First-principles data

The (Lu_Hf–C_O) defect complex in monoclinic hafnium oxide (charge 0, spin 1/2, on the O site with 3 Hf at a mean 2.08 Å, about C1 symmetry, nucleus: Lu with 6 O at 2.15 to 2.33 Å, part of the defect, 2.86 Å from the atom with the most spin) was studied in PBEsol on HSE06 geometries (remark: the isotropic part lacks core polarization), where its isotropic ¹⁷⁵Lu hyperfine coupling a equals -7.28 MHz and its anisotropic ¹⁷⁵Lu hyperfine constant b (A∥ = a + 2b) equals -0.81 MHz.
the reaction Al(N(CH3)2)2(Me-amd)* → Al(N(CH3)2)(Me-amd)* + N(CH3)2* on Al/Cu-terminated θ-CuAl2(101) (Me-amd: N,N'-dimethylacetamidinate) was studied in RPBE//rev-vdW-DF2, where its activation energy (Ea) relative to the adsorbed reactant state equals 0.41 eV and its transition-state energy relative to the gas-phase reactant equals 0.28 eV.
Within DD-r²SCAN, the (In_Si–In_Si) defect complex in c-silicon (most stable geometry for each charge state) is found to have a defect relaxation volume for q = 0 of 22.6 Å3, a strain derivative of the formation energy in charge state 0 under tensile biaxial strain in the (001) plane of -177 meV/%, a rate of change of the formation energy with uniaxial-stress tensile strain along [110], q = 0, lowest value over orientations of -139 meV/% and a strain sensitivity of the defect formation energy under [110] uniaxial tensile stress, signed maximum over orientations (q = 0) of -27 meV/%.
the aqueous reaction Si(OH)3-NHSiH3 + F⁻ (Si–N cleavage, SiN_x cluster model) (with 4 extra explicit water molecules and 1 M etchant, via an associative route) was studied in ωB97M-V/SMD//B3LYP-D4 (remark: this method missed its lab check; the change with temperature is unreliable; ωB97M-V's Si-N barriers are far below those from measured etch rates), where its ΔG‡(80 °C, largest rise from reactants or any earlier minimum) equals 71.7 kJ/mol and its log10 of the per-bond transition state theory rate in s⁻¹ at 80 °C in 1 M etchant equals 2.3.
the binding of C8H4O4²⁻ to [Co(H2O)6]²⁺ yielding [Co(C8H4O4)(H2O)5] + H2O in aqueous solution (ligand, in any protonation state: phthalate) was studied in r²SCAN-D4/SMD//B3LYP-D4 with no outer waters (remark: the same calculation in ωB97M-V/SMD missed its lab check; the method's mean absolute error on like measurements is 10.1 log units), where its log10 K_assoc at T = 25 °C equals 13.2.
Al on Ge's site next to Al on Ge's site in α-quartz GeO2 (P3121) (charge -1, spin 1/2, about C1 symmetry, nucleus: O with 2 Al at 1.83 to 1.84 Å, with the most spin) was studied in HSE06 hybrid DFT, where its Np↑ − Np↓ in the atom's PAW sphere equals 0.701 electrons.
Within r²SCAN-D4/SMD//B3LYP-D4 with 12 explicit outer waters, the aqueous half-reaction [Ru(NH3)2(H2O)4]⁴⁺ + e⁻ ⇌ [Ru(NH3)2(H2O)4]³⁺ (remark: the method's mean absolute error on like measurements is 0.30 V) is found to have a standard reduction potential E° versus the standard hydrogen electrode of 1.35 V.
Within r2SCAN meta-GGA, the V_Sc–S complex in ScAl intermetallic (Pm-3m, No. 221) (S coordination: 7 Sc + 3 Al, one Al atom shifted from Al site to Sc site) is found to have a S Bader charge of -1.65 e and a V_Bader(S) of 22.8 Å3.
Within r²SCAN ΔSCF on r²SCAN+rVV10 geometries, a C atom (bonded to H and 2 C; one of 5 alike) of intact adsorbed benzaldehyde on dried amorphous SiO2 surface with strained, exposed Si and a free OH density of 1.4 nm⁻² (adsorbed at a surface density of 0.69 × 10¹⁴ per cm²) (remark: not checked against measurements; one small patch, and a learned potential made the glass; the surface is metastable, as it has a lower form; at best metastable, as a reacted form is lower; less sure, as electrons probably drifted into a level that the hole pulls down) is found to have a core-level C 1s binding-energy shift (relative to C bonded to H and 2 C in gaseous benzaldehyde, a mean over 5 such atoms) of 0.49 eV and a final-state (screening) part of the C 1s shift (relative to C bonded to H and 2 C in gaseous benzaldehyde, a mean over 5 such atoms) of -0.85 eV.
Within r2SCAN meta-GGA, intergranular diffusion of Zn in fcc Rh along the (321)[-111] symmetric tilt CSL boundary (Σ7) (remark: this method missed its lab check) is found to have an activation enthalpy of diffusion in the [-111] direction, including any defect formation enthalpy of 1.84 eV and an activation enthalpy of diffusion in the [1-45] direction, including any defect formation enthalpy of 1.84 eV.
Within LAK on r²SCAN geometries, a Ga atom (bonded to 5 O; to 4 O without the defect; 3.79 Å from the defect) at an O vacancy with two H 3.9 and 4.1 Å away (charge 0; as two H on metals; the missing O was bonded to 3 Ga; the metals nearest to the vacant site are Ga at 2.1 Å, Ga at 2.1 Å, Ga at 2.8 Å, Ga at 2.9 Å and Ga at 2.9 Å) in In-Ga-O in the amorphous phase (In:Ga at. ratio 1:5) (remark: such values missed their lab check; a learned potential made the glass; includes a lasting rearrangement of the glass) is found to have a ⁷¹Ga quadrupolar coupling constant C_Q of 16.3 MHz.
Within CCSD(T)//ωB97X-D3(BJ), the gas-phase dissociative ionization e⁻ + TaF5(AsH3) → TaF5 + AsH3⁺ + 2 e⁻ (remark: not checked against measurements) is found to have a minimum energy thermochemically required for the reaction at 0 K of 10.14 eV.
An In atom (neighbours O at 2.07, 2.09, 2.15, 2.20 and 2.21 Å; nearest metal In at 3.28 Å) in In-Ga-O in the amorphous phase (In:Ga at. ratio 3:1) (quenched, defect-free, sample ID 5) was studied in r²SCAN ΔSCF (remark: not checked against measurements; a learned potential made the glass), where its In 3d BE shift vs. mean In BE of the defect-free film equals 0.28 eV.
CH3CHI adsorbed on Ru(0001) precovered with 0.6 cymene per nm² (1.59 nm² cell, cymene: p-cymene) was studied in rev-vdW-DF2 (remark: this method missed its lab check on clean surfaces), where its formation energy referenced to gas-phase CH4, HI and H2 equals 1.96 eV.
Within r²SCAN with HSE06 band edges, the Ag_i defect in Al7BN8 (Cm, No. 8) (chemically ordered alloy, growth conditions giving the lowest formation energy, Δμ(Ag) = 0 eV with respect to elemental Ag) (remark: a lower state may be missing; an unsure finite-size correction; not checked against measurements) is found to have an energy of formation for net charge +5 with the electron chemical potential at the VBM of 1.33 eV and an energy of formation for net charge +4 with the electron chemical potential at the VBM of 0.99 eV.
Within HSE06 hybrid DFT, the (Ti_Si–Mg_Si) defect complex in beta-silicon nitride (charge -1, spin 1/2, about C1 symmetry, nucleus: Si with 4 N at 1.72 to 1.74 Å, 1.74 Å from the atom with the most spin, the lower in isotropic coupling's size of 2 such) is found to have a N↑ − N↓ in the atom's Voronoi cell of 0.006 electrons, a Ns↑ − Ns↓ in the atom's PAW sphere of -0.003 electrons, a Np↑ − Np↓ in the atom's PAW sphere of -0.006 electrons and a d-projected spin magnetization within the atom's PAW sphere of 0.008 electrons.
gaseous BH2 (name: boron dihydride) was studied in binary-encounter-Bethe (BEB) theory on G0W0 levels//ωB97X-D3(BJ) (remark: not checked against measurements), where its total electron ionization cross section at 70 eV equals 3.09 Å², its total electron ionization cross section at 100 eV equals 2.88 Å², its total electron ionization cross section at 200 eV equals 2.15 Å², its total electron ionization cross section at 500 eV equals 1.21 Å² and its total electron ionization cross section at 1000 eV equals 0.721 Å².
An O atom (bonded to 1 In, 2 Ga and 1 Zn; 2.70 Å from the defect) at an O vacancy with one H 2.2 Å away (charge -1; as H on metal; the missing O was bonded to 1 In, 1 Ga and 2 Zn; the metals nearest to the vacant site are Zn at 1.4 Å, Ga at 1.5 Å, Zn at 2.0 Å, In at 2.4 Å and Zn at 3.4 Å) in amorphous In-Ga-Zn oxide (In:Ga:Zn = 4:2:3) was studied in LAK on r²SCAN geometries (remark: such values missed their lab check; a learned potential made the glass; it may ionize in a larger cell; metals trap two of the electrons, and in HSE06 such forms are almost never as stable as charge +1), where its ¹⁷O QCC (C_Q) equals 3.59 MHz.
Within HSE06 on r²SCAN geometries, an O atom (bonded to 3 In and 1 Zn; 3.19 Å from the defect) at an O vacancy with one H 3.7 Å away (charge +1; as H on metal; the missing O was bonded to 3 In and 1 Zn; the metals nearest to the vacant site are Zn at 1.6 Å, In at 2.1 Å, In at 2.6 Å, Zn at 3.0 Å and In at 3.0 Å) in amorphous phase of In-Ga-Zn-O with 5:1:3 cation stoichiometry (remark: such values missed their lab check; a learned potential made the glass) is found to have a ¹⁷O QCC (C_Q) of 1.92 MHz.
Within r2SCAN meta-GGA, Sn:Hf0.5Zr0.5O2 in the antipolar Pbca phase, 6.25 cation% Sn (polar-phase (001) in-plane lattice, ε∥ = 0%, this phase in its lowest-energy epitaxial orientation, single quasirandom Hf15Zr15Sn2O64 supercell) (remark: not checked against measurements) is found to have a shortest pseudocubic lattice parameter of 5.023 Å, a median of the three pseudocubic lattice parameters of 5.047 Å and a maximum pseudocubic lattice parameter of 5.275 Å.
interstitial C near the interface of nitrided SiO2 on 4H-SiC(11-20) (0.9 Å into the 4H-SiC from interface 2, bonded to 1 O at charge +2, bonded to 1 N + 3 Si at charge -2) was studied in HSE06 hybrid DFT (remark: one site in one model; this method missed its lab check; includes rebonding), where its vertical charge transition level (charge 0 to -1) above the valence-band maximum of 4H-SiC equals 3.55 eV, its lattice relaxation energy following the vertical 0 → -1 transition equals 0.71 eV, its vertical charge transition level (charge -1 to 0) above the valence-band maximum of 4H-SiC equals 1.85 eV, its lattice relaxation energy following the vertical -1 → 0 transition equals 0.99 eV and its configuration coordinate displacement ΔQ for the 0/-1 transition equals 3.4 amu^½ Å.
Decohesion at a (111) layer of tin atoms substituting for copper in copper (Fm-3m, No. 225) (Sn areal density 2.01 nm⁻², i.e. 1 per 9 in-plane primitive cells, uncharged cell, interlayer spacing 2.06 Å at the cut) was studied in PBEsol on rescaled r²SCAN geometries (remark: not checked against measurements), where its relaxed work of separation W_sep (both surfaces combined) equals 2.82 J/m².
Interstitial sulfur (S_i) diffusion in theta-alumina (path: the lowest for long-range travel along one line, charge 0) was studied in r2SCAN meta-GGA (remark: not checked against measurements), where its activation energy for migration equals 0.10 eV, its ΔVm (> 0 if the migration barrier rises under compression) equals 2.3 Å3, its biaxial strain sensitivity of the activation energy for migration, (001) plane, tension positive equals 50 meV/% and its strain coefficient of the migration energy under uniaxial tension along [100] equals 20 meV/%.
the monoanion [Sn(C2O4)(OH)3(H2O)]⁻ in water solution (distorted octahedral, singlet, ligand bound by 2 carboxyl O; ligand, in any protonation state: oxalate) was studied in ωB97M-V/SMD//B3LYP-D4 with no outer waters, where its lowest tin–carboxyl oxygen Wiberg bond order equals 0.38, its largest Wiberg index of the Sn–O bonds to carboxyl donor atoms equals 0.39, its tin–hydroxo Wiberg bond order (WBO) equals 0.61 and its Wiberg bond order between Sn and coordinated water equals 0.25.
Within r²SCAN+rVV10//rev-vdW-DF2, SiH3N(CH3)2 on acac-precovered (3.4 nm⁻²) Si-terminated CoSi2(111) (1.49 nm² cell, acac: acetylacetonate) (remark: the same calculation in rev-vdW-DF2 missed its lab check on clean surfaces; the surface itself rearranges; the layer rearranges into a lower form than its reference; an adsorbed state may be short-lived; it may split as it lands; the layer has a lower arrangement that the search missed) is found to have an adsorption energy, with more negative values meaning stronger binding of -0.35 eV.
Within r²SCAN + one-dimensional multiphonon theory with HSE06 coupling, the Cu_Si defect in 4H-silicon carbide (at the h site of Si, total magnetic moment 2 μ_B for q = +1 and 3 μ_B for q = 0) (remark: the spin is unsure; one charge would lose its carrier to a band; such values missed their lab check badly, and real capture can be far faster) is found to have a direct multiphonon-emission cross section for valence-band hole capture at 300 K, q = 0 of 1.7e-15 cm².
Within HSE06 hybrid DFT, Al on Sn's site next to Ga on Sn's site in rutile SnO2 (P42/mnm) (charge -1, spin 1/2, about Cs symmetry, nucleus: Sn with 6 O at 2.05 to 2.09 Å, 4.79 Å from the atom with the most spin, mean of 2 alike) is found to have a N↑ − N↓ in the atom's Voronoi cell of 0.000 electrons.
TS2 for Si–O bond cleavage in Si(OSiH3)F2-OSiH3 (SiO2 cluster model) by aqueous HF2⁻ (2 further explicit waters, etchant at 1 mol/L, associative path; at this point: Si-F forms and H transfer) was studied in ωB97M-V/SMD//B3LYP-D4, where its WBI(Si–O_leaving) equals 0.61, its IAO charge on the central Si atom equals 1.95 e, its IAO atomic charge on the departing O atom equals -1.04 e and its Wiberg bond index of the forming Si–F bond equals 0.22.
the aqueous conversion of [Hf(C4H2O4)(OH)2(H2O)5] (dodecahedral, singlet, ligand bound by 1 carboxyl O) to [Hf(C4H2O4)(OH)2(H2O)3] (capped trigonal prismatic, singlet, ligand bound by 2 carboxyl O) (balanced by liquid water; ligand, in any protonation state: maleate) was studied in r²SCAN-D4/SMD//B3LYP-D4 with no outer waters (remark: not checked against measurements), where its standard free energy change ΔG° at 25 °C equals -4.8 kJ/mol.
Within rev-vdW-DF2, the splitting of surface-bound MoOCl4 into adsorbed MoCl4 and one oxygen adatom on the silicon-terminated (112) face of tetragonal MoSi2 precovered with 5.6 iodine atoms per square nanometer (1.24 nm² surface supercell) (remark: this method missed its lab check on clean surfaces' barriers; the barrier may be too high, as the path starts above the reactants' lowest state; the surface itself rearranges; the layer rearranges into a higher form than its reference, and a lower one may exist; the search may have missed a lower arrangement of the layer; any barrier to entering the layer is left out) is found to have a transition-state energy relative to the gas-phase reactant of 0.24 eV.
Within r2SCAN meta-GGA, gallium in place of an ruthenium atom in amorphous Ru72B28 (arithmetic mean over sites) (remark: not checked against measurements; a learned potential made the glass) is found to have a substitutional defect formation energy (bulk Ga and bulk Ru reservoirs) of -0.41 eV.
Within RPBE on r²SCAN+rVV10 geometries, a ferroelectric o-phase (Pca21) HfO2 (001) layer between two grounded Ta-terminated TaC (111) contacts (d = 8 cation planes, B1-phase TaC strained to be commensurate with the film, one domain, abrupt junctions, P referred to the cubic fluorite parent phase) (remark: not checked against measurements) is found to have an internal electric field along the film normal (positive along the polarization) of 4.6 MV/cm.